DFT results

Calculations on WMo2 [P-3m1] (-1.5% uniaxial strain along [0001]) with EAM (force field) yield a lowest zone-center optical phonon frequency (negative if imaginary) of 156.1 cm-1.
Calculations on chalcopyrite AgGaS2 [I-42d] (+3% biaxial strain in the (001) plane) with GGA-PBE yield a lowest zone-center optical phonon frequency (negative if imaginary) of 34.62 cm-1.
With Stillinger-Weber (force field), we obtain for ordered ZnSe0.5Te0.5 [P-4m2] (+2% [110] uniaxial strain) a lowest zone-center optical phonon frequency (negative if imaginary) of 107.4 cm-1.
Calculations on ordered Ir2Si0.5Ge0.5 [P-6m2] with MACE-MPA-0 (machine-learned potential) yield a lowest zone-center optical phonon frequency (negative if imaginary) of -143.9 cm-1.
With GGA-PBE, we obtain for PtZnGe2 [P-3m1] a lowest zone-center optical phonon frequency (negative if imaginary) of 47.89 cm-1.
Calculations on NiAs-type NbS [P63/mmc] (+2% biaxial strain in the (0001) plane) with GGA-PBEsol yield a lowest zone-center optical phonon frequency (negative if imaginary) of 154.7 cm-1.
Calculations on AgInSn [P3m1] with SevenNet-l3i5 (machine-learned potential) yield a lowest zone-center optical phonon frequency (negative if imaginary) of 39.13 cm-1.
Calculations on anatase-type tin(IV) oxide [I4_1/amd] with GGA-PBE yield a lowest zone-center optical phonon frequency (negative if imaginary) of 140.6 cm-1, a mean electronic dielectric constant ε∞ of 4.302 and an orientationally averaged refractive index in the long-wavelength limit of 2.074. Experiment gives SnO2 (P42/mnm) an electronic permittivity of 4.1 (approximate value) and a refractive index of 1.997 (at 589 nm).
With GGA-PBEsol, we obtain for MoSn2 [P6_222] ((0001) plane strained biaxially by +1.6%) a lowest zone-center optical phonon frequency (negative if imaginary) of 81.92 cm-1.
Calculations on InGa2N3 [P3m1] with PET-OMat-S (machine-learned potential) yield a lowest zone-center optical phonon frequency (negative if imaginary) of 89.65 cm-1.
Calculations on ScAg [P4/nmm] with GGA-PBEsol yield a lowest zone-center optical phonon frequency (negative if imaginary) of 110.6 cm-1.
Calculations on LiNa2CuS2 [P-6m2] with GGA-PBEsol yield a lowest zone-center optical phonon frequency (negative if imaginary) of 88.05 cm-1.